Simulation summary

NiPtV2Si2 [R3m] | LDA | magnetic moment 0.3 μB per atom
CrPSe4, free-standing 2D crystal, in-plane εxx = εyy = +6% | PBEsol | magnetic moment 0.5 μB per atom